Task: estimate the GGA-PBEsol result for the point defect Er_Ga in GaSb (uncharged defect, erbium relaxed away from the ideal site, effectively an interstitial with an adjacent vacancy) (remark: from a small supercell, whose images affect the defect strongly; the host's gap nearly or wholly closes in this functional).
Answer: spring constant for stretching between erbium and each of the 3 closest gallium atoms adjacent to it or to its initial position 3.0 eV/Å², spring constant for stretching between erbium and each of the 3 closest antimony atoms adjacent to it or to its initial position 4.1 eV/Å², stretching constant k(Er–Sb) for the 4th–6th nearest Sb among atoms neighboring Er or its starting site 1.6 eV/Å² and Er–Sb stretching force constant for the 7th nearest Sb among the neighbors of Er and of its initial site 0.3 eV/Å²